compound	symmetry	case	method	remark	result	observed
CdCr2S4 thiospinel	-	neutral Cr antisite on the Cd site, 28-atom supercell, referenced to the pure elements	AM05	doubtful: it includes the strain energy of another functional's geometry	E_f 1.04 eV	-
NbO4Ti	-	(100)-cut slab, ~10 Å slab cut parallel to {110} of the tetragonal parent structure, with Se occupying the outermost O sites	r2SCAN	doubtful	vacuum work function 5.17 eV	-
Al5As5InP	Cm	-	GFN1-xTB (tight binding)	-	polycrystalline longitudinal sound velocity 4.908 km/s; vt (polycrystal) 2.473 km/s; θD from elastic constants 293.7 K	-
CdS2Sn	R3m	ultrathin sheet, layer number N = 1	PBE0@PBE	-	calculated band gap Eg 2.38 eV	-
griceite (FLi)	-	H dopant on a F site, sublattice concentration 1/27	r2SCAN+D3(BJ)	-	calculated largest energy gap near the Fermi level 8.324 eV; calculated occupied-unoccupied gap 8.324 eV	undoped FLi (rock-salt, Fm-3m): band gap = 14.0 eV (approximate)
body-centered cubic K(110) surface	-	slab thickness = 11.1 Å	vdW-DF2	doubtful: the k-mesh, or the interpolation on it, may be too coarse	vacuum work function 1.33 eV	work function = 2.39 eV (single crystal, (110) face)
Al3As5In3Sb	Cm	neutral Sb antisite on the In site (site 2 of 3), simulation box of 36 atoms	PBE	-	mean outward displacement of first-shell atoms from the defect site 0.093 Å; maximum host-atom displacement 0.205 Å	-
rutile O2V(001) surface	P4_2/mnm	slab thickness = 5.7 Å	PBE	-	nearest-neighbor distance averaged over all atoms 1.785 Å; film thickness (nucleus to nucleus) 4.494 Å; shortest interatomic distance 1.750 Å	-
CHf4N2	Cmme	neutral N vacancy (site 2 of 2), simulation box of 28 atoms	PBEsol	-	mean outward displacement of first-shell atoms from the defect site 0.050 Å; maximum host-atom displacement 0.086 Å	-
WMoS4	P-6m2	V substituting for Mo, 1 in 4	LDA	doubtful: it includes the strain energy of another functional's geometry	substitutional energy 0.04 eV	-
NaLiNb2O6	R3	neutral Li-on-Nb antisite (site 1 of 2), 40-atom cell	LDA	-	mean outward displacement of first-shell atoms from the defect site 0.175 Å; maximum host-atom displacement 0.303 Å	-
Cs6OBrCl3	R-3c	-	PBEsol	doubtful	reciprocal of the direction-averaged inverse hole effective mass 5.289 m₀	-
quartz-type GeO2	-	-	HSE06@PBE	-	calculated minimum direct band gap 5.332 eV	band gap = 6.6 eV (hexagonal, quartz type)
MgS4Zn3(100) surface	Pmn2_1	slab thickness = 7.7 Å	PBEsol	-	surface energy 0.48 J/m2	-
Al2BiLaO6(100) surface	I-42m	slab thickness = 8.1 Å	LDA	-	VBM depth below vacuum 6.29 eV	-
In3Sn	Fm-3m	-	PBEsol	doubtful	density of electronic states g(E) within roughly 0.4 eV on either side of the Fermi level 0.436 states/eV per atom	-